Q: What does PBEsol give for orthorhombic TiMnPdCd [Pmmm, orthorhombic] (biaxially strained by +0.75% in the (010) plane) (remark: doubtful)?
A: The net magnetic moment μ is 0.3 μB/atom.

Task: estimate the r²SCAN result for TiIrCo4 [F-43m] (+1.2% uniaxial strain along [001]) (remark: doubtful).
Answer: net magnetic moment μ 1.2 μB/atom

Task: estimate the r²SCAN result for orthorhombic ScMn2B6 [Immm, orthorhombic] (fixed YMn2B6 cell).
Answer: net magnetic moment μ 0.4 μB/atom

Task: estimate the r2SCAN+SOC result for cubic RuPtAgAl [F-43m, cubic].
Answer: net magnetic moment μ 0.3 μB/atom

Task: estimate the r²SCAN result for hexagonal ZrMnGe [P-62m, hexagonal] (parallel magnetic moments).
Answer: net magnetic moment μ 0.9 μB/atom

Q: What does HSE12s give for Hf2Fe2RhPdAl2 [P-4m2] (remark: doubtful: the run may have ended in a false, metastable or unconverged electronic or spin state)?
A: The net magnetic moment μ is 0.1 μB/atom.

Q: What does PBEsol give for orthorhombic Fe2Pd3Pt2Ni [Amm2, orthorhombic] (fixed Fe2Co3Pt2Ni cell)?
A: The net magnetic moment μ is 0.8 μB/atom.

Q: What does optB88-vdW give for tetragonal Cr2Ru3Al [P4/mmm, tetragonal]?
A: The net magnetic moment μ is 0.5 μB/atom.

Task: estimate the LDA result for tetragonal CeCu2Pb2 [I4/mmm, tetragonal].
Answer: net magnetic moment μ 0.2 μB/atom

Task: estimate the HSE06 result for monoclinic SnReS4 [C2/m, monoclinic] (fixed SnReSe4 cell).
Answer: net magnetic moment μ 0.5 μB/atom

Task: estimate the vdW-DF-cx result for MnPd4Au [P-1].
Answer: net magnetic moment μ 0.0 μB/atom

Q: What does PBEsol+SOC give for orthorhombic CdNiO2 [Pmmm, orthorhombic]?
A: The net magnetic moment μ is 0.0 μB/atom.